DFT results

1. Y2Au3Al4Ge in P-4m2: r2SCAN meta-GGA shortest Au–Al distance 2.42 Å, shortest Al–Ge distance 2.58 Å, shortest Y–Al distance 3.25 Å